ωB97M-V//ωB97X-D3(BJ) predicts that gaseous SnH3(iPr) (name: trihydrido(isopropyl)tin) has a change in the cation's energy on relaxing from the neutral's geometry (the cation is in loosely held pieces) of -1.09 eV.
r²SCAN+rVV10 predicts that Zr(NEtMe)4 adsorbed on bare NiSi(010), in the setting Pnma, whose b is the shortest axis (molecular adsorption, coverage 0.44 nm⁻²) (remark: partly dissociated, with a bond stretched by over 18%; the thin slab distorts; the surface is metastable, as it has a lower form) has a net Bader charge on the adsorbate of -0.37 e and a work function change on adsorption of -1.12 eV.